Computed values

Crystal & Symmetry & Functional & 450 nm reflectance [%] & 550 nm reflectance [%] & 633 nm reflectance [%] & 650 nm reflectance [%] \\
\hline
Mo$_{2}$W$_{3}$Nb$_{2}$ & #166 & DFT (r2SCAN) & 55 & 57 & 60 & 61 \\
ZnPt$_{6}$Hf & #123 & DFT (r2SCAN) & 61 & 59 & 55 & 54 \\